Computed values

With LAK on r²SCAN geometries, we obtain for a Ga atom (bonded to 3 O and 1 H; to 4 O without the defect; 1.70 Å from the defect) at an O vacancy holding one H (charge -1; as H on metal; the missing O was bonded to 1 Ga and 2 Zn; nearest metals Zn at 1.8 Å, Zn at 2.5 Å, Ga at 2.7 Å, Zn at 3.4 Å and Ga at 3.8 Å) in a-InGaZnO4 at a low density of 5.53 g/cm³ (remark: such values missed their lab check; a learned potential made the glass; metals trap two of the electrons, and in HSE06 such forms are almost never as stable as charge +1) a ⁷¹Ga QCC (C_Q) of 19.5 MHz.